{"formula": "tetragonal Ba₆TiO₈", "sg": "I4/mmm, tetragonal", "case": "temperature: 300", "xc": "Boltzmann equation in PET-MAD, on a structure that the potential relaxed and DFT didn't", "average fractional linewidth Γ/ω at T = 300 K from the phonon BTE with an ML potential [%]": 9.51}
{"formula": "cubic LiBiTe₂", "sg": "Fd3̄m, cubic", "case": "temperature: 300", "xc": "Boltzmann equation in PET-MAD, on a structure that the potential relaxed and DFT didn't", "average fractional linewidth Γ/ω at T = 300 K from the phonon BTE with an ML potential [%]": 23.26}